Calculated properties

| Crystal | Symmetry | Case | Theory | Remark | Result |
|---|---|---|---|---|---|
| hexagonal niobium disilicide | P6222 | vacancy-mediated cobalt diffusion, on Si's site, paired with a vacancy of Si | PBEsol on r2SCAN geometries | - | magnetic moment of Co in the lowest-energy state 0.38 μ_B |
| cubic trimolybdenum silicide | Pm-3n | cobalt substitutional on molybdenum | optB86b-vdW on r2SCAN geometries | - | local magnetic moment on Co 0 μ_B |
| hexagonal ruthenium | P63/mmc | foreign Co atom on the (0001) crystal face, unreconstructed, with the A step (close-packed, with a square microfacet), on the vicinal (01-19) surface with terraces 10.5 Å wide on average, between A and B steps in turn, one Co per 8.1 Å of step, with Co attached to the step as an adatom | r2SCAN+rVV10 on rescaled PBEsol geometries | this functional magnetizes the slab; a lower electronic state may be missing | local magnetic moment on Co 2.0 μ_B |
| Rh | Fm-3m | solute Co on the (111) surface, unreconstructed, with the B step (close-packed, with a triangular microfacet), on the vicinal (332) surface with terraces 12.3 Å wide, one Co per 8.0 Å of step, with Co as an adatom on the terrace, in an hcp hollow | LDA on rescaled PBEsol geometries | - | local magnetic moment on Co 1.9 μ_B |
| cubic trinickel silicide | Pm-3m | interstitial cobalt atom | RPBE on r2SCAN geometries | - | local magnetic moment on Co 0.75 μ_B |